{"formula": "MnPd4Al5", "sg": "P4/mmm", "case": "(110) surface, 4.3 Å film", "xc": "r2SCAN meta-GGA", "remark": "doubtful", "density of states within about 0.2 eV of the Fermi energy [states/eV per atom]": 0.452, "spin polarisation in the vicinity of the Fermi level [%]": -2.31}
{"formula": "ZnCoRhTi", "sg": "F-43m, #216", "case": "(110) surface plane, 4.2 Å thick film", "xc": "DFT (PBEsol)", "density of states within about 0.2 eV of the Fermi energy [states/eV per atom]": 0.676}
{"formula": "SrRh2As2", "sg": "I4/mmm", "xc": "DFT-LDA", "density of states within about 0.2 eV of the Fermi energy [states/eV per atom]": 0.676}
{"formula": "Rh4Ir5", "sg": "I4/mmm, #139", "case": "(100) surface plane, 16.1 Å thick film", "xc": "DFT (PBEsol)", "density of states within about 0.2 eV of the Fermi energy [states/eV per atom]": 1.180}
{"formula": "YSc2Cu", "case": "(110) film, about 8 Å thick (on the ordered crystal's own axes), with Hf for the outermost Sc", "xc": "optB88-vdW", "density of states within about 0.2 eV of the Fermi energy [states/eV per atom]": 1.468, "spin polarisation in the vicinity of the Fermi level [%]": -0.15, "maximum atom-resolved spin moment [μ_B]": 0.026}
{"formula": "NiScP", "sg": "Pnma, #62", "case": "(001) surface plane, 10.5 Å thick film", "xc": "WC", "density of states within about 0.2 eV of the Fermi energy [states/eV per atom]": 0.544}
{"formula": "La5Mg4Ca", "sg": "P4/mmm, #123", "case": "(110) surface plane, 11.1 Å thick film", "xc": "HSE06 hybrid DFT", "remark": "doubtful", "density of states within about 0.2 eV of the Fermi energy [states/eV per atom]": 0.928}
{"formula": "Al3GaLa", "sg": "I4mm, #107", "case": "(100) surface plane, 6.4 Å thick film", "xc": "BEEF-vdW", "density of states within about 0.2 eV of the Fermi energy [states/eV per atom]": 0.355}
{"formula": "Ga2NiBa", "sg": "R-3m, #166", "case": "(10-10) surface plane, 3.6 Å thick film", "xc": "HSE06 hybrid DFT", "density of states within about 0.2 eV of the Fermi energy [states/eV per atom]": 0.687}
{"formula": "Ba4Au3", "sg": "R-3m", "case": "(0001) surface, 9.1 Å film", "xc": "r2SCAN meta-GGA", "density of states within about 0.2 eV of the Fermi energy [states/eV per atom]": 1.096}
{"formula": "Ca3Ag2Zn", "sg": "Cmmm", "case": "(100) surface, 10.2 Å film", "xc": "DFT (PBEsol)", "remark": "doubtful", "density of states within about 0.2 eV of the Fermi energy [states/eV per atom]": 0.820}
{"formula": "CuNi3", "sg": "R-3m, #166", "case": "(11-20) surface plane, 6.2 Å thick film", "xc": "DFT (PBEsol)", "density of states within about 0.2 eV of the Fermi energy [states/eV per atom]": 1.502, "spin polarisation in the vicinity of the Fermi level [%]": -71.22, "maximum atom-resolved spin moment [μ_B]": 0.771}
{"formula": "Sc6As5Se", "sg": "C2/m, #12", "case": "(010) surface plane, 11.5 Å thick film", "xc": "r2SCAN-L", "density of states within about 0.2 eV of the Fermi energy [states/eV per atom]": 0.349}
{"formula": "YRh2B2C", "sg": "I4/mmm", "case": "(100) surface, 7.5 Å film", "xc": "rev-vdW-DF2", "density of states within about 0.2 eV of the Fermi energy [states/eV per atom]": 0.357}
{"formula": "Ni3AuBi8", "sg": "R-3", "case": "(0001) surface, 11.2 Å film", "xc": "HISS", "remark": "doubtful: the cells may differ in a second way, such as a distortion that only some of them made, so their differences needn't come from the stated change", "density of states within about 0.2 eV of the Fermi energy [states/eV per atom]": 0.444}
{"formula": "Zn4IrSc5", "sg": "P4/mmm, #123", "xc": "r2SCAN meta-GGA", "density of states within about 0.2 eV of the Fermi energy [states/eV per atom]": 0.685}
{"formula": "RhScAs", "sg": "P-62m, #189", "case": "(10-10) surface plane, 11.4 Å thick film", "xc": "HSE03", "density of states within about 0.2 eV of the Fermi energy [states/eV per atom]": 0.554}
{"formula": "ReMoS2Se2", "sg": "Pm, #6", "case": "nanosheet, 1 ML", "xc": "rev-vdW-DF2", "density of states within about 0.2 eV of the Fermi energy [states/eV per atom]": 0.486}
{"formula": "Sc3P2", "sg": "Pnma", "case": "(010) surface, 5.6 Å film", "xc": "WC", "density of states within about 0.2 eV of the Fermi energy [states/eV per atom]": 1.083}
{"formula": "SrCa2Al", "sg": "P4mm", "xc": "HSE06 hybrid DFT", "density of states within about 0.2 eV of the Fermi energy [states/eV per atom]": 0.622, "mean carrier speed at the Fermi energy [10⁵ m/s]": 4.983}
{"formula": "WTa2B2", "case": "(100)-cut slab, ca. 12 Å thick, in the ordered crystal's own setting, outermost Ta sites occupied by Nb", "xc": "HSE12s", "density of states within about 0.2 eV of the Fermi energy [states/eV per atom]": 0.367}
{"formula": "AlIn2Sb3", "sg": "Pmmn, #59", "case": "(100) surface plane, 12.5 Å thick film", "xc": "HSE06 hybrid DFT", "density of states within about 0.2 eV of the Fermi energy [states/eV per atom]": 0.328}
{"formula": "Ti3Sn", "sg": "I4/mmm", "case": "(100) surface, 8.0 Å film", "xc": "WC", "density of states within about 0.2 eV of the Fermi energy [states/eV per atom]": 1.246}
{"formula": "Cu2RhHf3", "case": "(110)-cut slab, ~9 Å slab cut parallel to the {110} planes of the cubic parent structure", "xc": "HSE03", "density of states within about 0.2 eV of the Fermi energy [states/eV per atom]": 0.741}